Calculated properties

InGaAl₂Sb₄ (space group No. 156) by PET-MAD-S 1.6 (machine-learned potential) => bulk modulus K 48 GPa
Li2Cd2NP (space group R3m), +3% shear strain between [0001] and [11-20] by DFT-PBEsol => mean nearest-neighbour distance 2.314 Å, smallest first-neighbour distance of cadmium 2.301 Å, maximum distance from Cd to its first-shell neighbors 2.827 Å